Simulation summary

DFT (PBEsol) run on BeO in P42/mnm, Rh substituting for Be, 1 in 16 finished: net magnetic moment of the simulation cell (spin only) = 3 μ_B